First-principles data

Nb2Se3 (P21/m, #11) by r2SCAN => theoretical density 6.80 g/cc, E_hull (compound itself excluded from the hull) 38 meV atom⁻¹, atomisation energy per atom 5.09 eV per atom, DOS at the Fermi level 0.40 per eV per atom; vs lab value: density = 7.012 g/cm³ (Mo2S3 type, X-ray density, X-ray diffraction)
BaCa2(CO3)2F2 (Cmcm) by HSE06 (remark: without LO-TO splitting) => maximum zone-center phonon frequency (no LO-TO splitting) 1626 1/cm